| Compound | Symmetry | Case | Method | Remark | Result |
|---|---|---|---|---|---|
| β-trisilicon tetranitride | - | Ta_i, charge +2, spin 3/2, about S6 symmetry, nucleus: Si with 4 N at 1.70 to 1.78 Å, 2.85 Å from the atom with the most spin, mean of 6 alike | r²SCAN on HSE06 geometries | the isotropic part lacks core polarization | ²⁹Si isotropic hyperfine coupling constant -1.52 MHz; silicon-29 dipolar hyperfine coupling constant (A∥ − A_iso)/2 -0.51 MHz |
| TiN(100) (clean surface) | - | reaction RuO4 → RuO3* + O* at a full inhibitor layer of pyridine (bound by pyridine → C5H4N* + ½ H2; 4.5 per nm²), 1.78 nm² cell, gas at 10 Pa | transition-state theory on rev-vdW-DF2//r²SCAN+rVV10 | not checked against measurements; from a constrained structure, not a true saddle; its electronic state is in doubt; with estimated vibrations | lg of the reactive collision probability at the surface at 250 °C 0.0 |
| reactant complex of the gas-phase abstraction Ru(PhEt)(chd) + OH → Ru(cyclo[C(CH2CH2)CHCHCHCHCH])(chd) + H2O | - | doublet; PhEt: ethylbenzene, chd: 1,3-cyclohexadiene | PBE0-D3(BJ)//ωB97X-D3(BJ) | not checked against measurements | H − H(separated reactants) at 298 K -124.6 kJ mol⁻¹ |
| Gd-substituted polar orthorhombic Hf0.25Zr0.75O2 with Gd on 12.5% of cation sites and 3.12% of the O sites vacant to compensate it | - | stress-free, one quasi-random Zr21Hf7Gd4O62 cell | DFT-HSE06 | not checked against measurements; the polar phase is strongly distorted; a more distorted form of the stress-free polar phase is lower | a 5.261 Å; b-axis lattice parameter 5.126 Å; c-axis lattice constant 5.131 Å |
| Si2ON2 | Cmc21 | Mg on Si's site | DFT-r2SCAN | this charge state isn't settled | nearest-neighbor Mg-O distance (charge state +4) 1.89 Å; off-centre displacement of the Mg atom at charge +4 3.08 Å; nearest-neighbor Mg-O distance (charge state +2) 1.89 Å; off-centre displacement of the Mg atom at charge +2 3.18 Å; nearest-neighbor Mg-O distance (charge state 0) 1.80 Å; off-centre displacement of the Mg atom at charge 0 0.26 Å |
| (0001)-oriented cobalt with a clean surface | - | etch step NF3(g) → 2 F (each on 3 Co) + NF (on 3 Co) (NF3 breaking its N-F bond), 0.84 nm² cell | r²SCAN+rVV10 | - | ZPE correction to the activation energy from the adsorbed state -0.04 eV; zero-point vibrational energy correction to the TS energy, with separated reactants as the zero of energy -0.04 eV; ΔZPE_ads (before reaction) -0.01 eV; zero-point energy correction to the reaction energy, from separated reactants to product -0.02 eV |
| silicon (100) surface, 2×1 dimer reconstruction, with one hydrogen atom on each dimer atom | - | reaction Si-H* + MoCl5 → Si-MoCl4* + HCl, 1.18 nm² cell | optB88-vdW//r²SCAN+rVV10 | not checked against measurements | reaction energy before product desorption, relative to the separated reactants -0.54 eV; overall reaction energy, separated reactants to separated products -0.35 eV; desorption energy of the gaseous by-product 0.19 eV |
| oxidative attack of aqueous HO2⁻ on the Si–Ge bond of the SiH(GeH3)(SiH3)–GeH3 cluster model of SiGe | - | 3 further explicit waters, etchant at 1 mol/L, multistep oxidation | r²SCAN-D4/SMD//B3LYP-D4 | this method missed its lab check; ωB97M-V's barriers for Ge and SiGe are far above those from measured etch rates | activation free energy at 25 °C (largest rise from the reactants or any earlier minimum) 36.6 kJ mol⁻¹; log₁₀(k_TST/s⁻¹) per bond (25 °C, [etchant] = 1 M) 6.4 |
| α-aluminum(III) oxide | - | diffusion of the Ga_Al-V_Al complex, path: the lowest for long-range travel, charge -3 | DFT-PBEsol | a rival form or path lies close; not checked against measurements | lowest eigenvalue of the saddle-point elastic dipole tensor relative to the orientation-averaged ground state (positive for lattice expansion) -1.5 eV; middle eigenvalue of ΔP = P_saddle − ⟨P_ground state⟩, with ⟨ ⟩ the average over orientations (positive for lattice expansion) 5.7 eV; max. principal value of the migration dipole tensor, transition state minus orientational average of the ground state (> 0 for expansion) 19.0 eV |
| a-Ga-Zn-O (cation ratio Ga:Zn = 1:5) | - | O atom (bonded to 1 Ga and 3 Zn at 1.93 to 2.13 Å), defect-free, quenched sample 2 | LAK on r²SCAN geometries | such values missed their lab check; a learned potential made the glass | C_Q(¹⁷O) -3.02 MHz |
| 4H-carborundum | P63mc, hexagonal | F_C, 4H polytype, charge -1, on the C site with 4 Si at 1.88 to 1.90 Å, atom: C with 4 Si at 1.85 to 1.89 Å, 2.6 Å from the defect | r²SCAN ΔSCF | such values missed their lab check | C 1s core-level shift relative to the same site in the perfect crystal -0.54 eV; C 1s core-level binding energy shift relative to the average over C sites in the perfect crystal -0.51 eV; initial-state C 1s binding-energy shift with respect to the corresponding site in the pristine crystal -0.47 eV; final-state contribution to the C 1s core-level shift relative to the same site in the perfect crystal -0.07 eV |
| organosilica glass (SiCOH) with equimolar CH3 and Si (model composition Si22C22O33H66) | - | one CH4 molecule | rev-vdW-DF2 on r²SCAN+rVV10 geometries | not checked against measurements; the glass is a bond-switching model; in some cells what the saddle joins is unconfirmed, or the top is approximate, as no saddle converged, or the gas only turns or shifts at the saddle, or a lower path may be missing, or one of the path's saddles is unconfirmed, so the barrier may be too low | median activation energy of permeability for 5 model cells (peak of the lowest-barrier path across the glass, gas-phase reference) 0.36 eV; median percolation barrier for diffusion through 5 glass cells, each measured from its deepest site 0.61 eV |
| gaseous tris(dimethylamido)(methyl)tin (SnMe(NMe2)3) | - | N atom (bonded to 2 C and Sn; one of 3 alike), isolated molecule | r²SCAN ΔSCF on r²SCAN+rVV10 geometries | - | nitrogen 1s ionisation energy referred to the vacuum level and calibrated against one measured line 403.24 eV; N 1s CLS relative to N coordinated to 3 H in an isolated NH3 molecule -2.28 eV; initial-state term of ΔE_B(N 1s) relative to N attached to 3 H in NH3 gas -0.05 eV; screening contribution to the N 1s binding energy shift with respect to N bound to 3 H atoms in gaseous NH3 -2.23 eV |
| Ru(PF3)5(a) → Ru(PF3)4(a) + PF3(a) on nitrogen-precovered ruthenium (0001) at 3.8 N nm⁻² | - | 1.59 nm² cell | r²SCAN+rVV10//rev-vdW-DF2 | the same calculation in rev-vdW-DF2 missed its lab check on clean surfaces' barriers; the barrier may be too high, as the path starts above the reactants' lowest state; the clean surface's cell may differ in width; the clean surface's value is doubtful; further bonds break past the saddle | TS energy shift, covered minus clean surface, gas-referenced 0.66 eV |
| 3R-MoS2 | R3m | interstitial Ru | r²SCAN+rVV10 | - | Bader charge on Ru for defect charge state q = +2 0.73 e; Bader charge on Ru for defect charge state q = +1 0.64 e; Bader charge on Ru for defect charge state q = 0 0.55 e; Bader charge on Ru for defect charge state q = -1 0.38 e; Bader charge on Ru for defect charge state q = -2 0.31 e |
| gas-phase dissociation AlCpH → AlH + Cp | - | - | ωB97M-V//ωB97X-D3(BJ) | not checked against measurements | BDE at 0 K 2.02 eV |